Simulation summary

With SevenNet-l3i5 (machine-learned potential), we obtain for Zn substituting for Cu in Cu2Cr3SbS8 (R-3m) (1 in 4) a substitution energy of -0.72 eV.